1. B2 ScZn: r2SCAN phonon contribution to the Helmholtz free energy (T = 50 K) 28 meV per atom, phonon contribution to the Helmholtz free energy (T = 100 K) 24 meV per atom, phonon contribution to the Helmholtz free energy (T = 200 K) 4 meV per atom, phonon contribution to the Helmholtz free energy (T = 298 K) -27 meV per atom, phonon contribution to the Helmholtz free energy (T = 600 K) -167 meV per atom, phonon contribution to the Helmholtz free energy (T = 1000 K) -411 meV per atom